First-principles data

| Formula | Case | Functional | Remark | Result |
|---|---|---|---|---|
| clean C54 TiSi2(001) surface | C atom (bonded to H, O and 2 C; one of 4 alike) of intact adsorbed Ti(OiPr)4, surface coverage 0.64 nm⁻² | r2SCAN+rVV10 | the thin slab distorts; the surface is metastable, as it has a lower form | d(C–H) 1.10 angstrom; d(C–O) 1.45 angstrom; shortest C-C bond distance 1.51 angstrom; longest C–C bond length 1.52 angstrom; vertical position with respect to the top non-H surface atom prior to adsorption 3.0 angstrom |
| α-cristobalite SiO2(101) with 4.9 single silanols per nm² | C atom (in a molecule with no bond to the surface; bonded to 3 H and C; one of 6 alike) of intact adsorbed W(NtBu)2(NMe2)2, coverage 0.61 per nm² | r2SCAN+rVV10 | - | d(C–H) 1.09 angstrom; C-C bond distance 1.53 angstrom; vertical position with respect to the top non-H surface atom prior to adsorption 3.3 angstrom |